{"formula": "rocksalt TiC", "sg": "Fm3̄m", "case": "arsenic atom occupying a titanium lattice site, on 1 of 16 sublattice sites", "xc": "r²SCAN+SOC", "substitution energy [eV]": 7.22}
{"formula": "scandium silicide (Sc₅Si₃)", "sg": "P6₃/mcm", "case": "yttrium atom occupying a scandium lattice site (15-fold site), on 1 of 30 sublattice sites", "xc": "GGA-PBEsol", "substitution energy [eV]": 0.18}